| formula | system | theory | remark | infrared intensity (per cell, field normal to the surface) [km/mol] |
|---|---|---|---|---|
| amorphous SiO2 with 4.1 OH per nm² | band of the umbrella of CH3 bonded to Si (2 modes per cell) at the reacting site after the step O-H* + SiMe3(OEt) → O-SiMe2(OEt)* + CH4, 1.5 nm² cell | r2SCAN+rVV10 | not checked against measurements; one small patch, and a learned potential made the glass; the product may have lower forms | 28 |